Task: estimate the RPBE on r2SCAN geometries result for Bi substituting for Ti in amorphous Ti₄₇N₃₃O₂₀ (averaged over sites) (remark: not checked against measurements; a learned potential made the glass; only 2 sites gave a value; sites were chosen for an easy hop of the host's atom).
Answer: impurity–vacancy binding energy with a neighboring V_Ti (positive values mean attraction) 0.45 eV

Task: estimate the r2SCAN meta-GGA result for Ta substituting for Ti in amorphous TiB₂ (averaged over sites) (remark: not checked against measurements; a learned potential made the glass; sites were chosen for an easy hop of the host's atom).
Answer: impurity–vacancy binding energy with a neighboring V_Ti (positive values mean attraction) 0.06 eV, Em into a neighbouring V_Ti 2.29 eV and vacancy-mechanism activation energy referenced to Ti self-diffusion, ΔEm − Eb with Eb positive for attraction 0.52 eV

Task: estimate the r2SCAN meta-GGA result for Pd substituting for Ti in amorphous Ti₄₂Si₈N₅₀ (averaged over sites) (remark: not checked against measurements; a learned potential made the glass; some hops differ from the host atom's; only 2 sites gave a value; sites were chosen for an easy hop of the host's atom).
Answer: impurity–vacancy binding energy with a neighboring V_Ti (positive values mean attraction) -0.29 eV

Task: estimate the RPBE on r2SCAN geometries result for Cu substituting for Ti in amorphous Ti₄₇N₃₃O₂₀ (averaged over sites) (remark: not checked against measurements; a learned potential made the glass; only 1 site gave a value; sites were chosen for an easy hop of the host's atom).
Answer: impurity–vacancy binding energy with a neighboring V_Ti (positive values mean attraction) -0.28 eV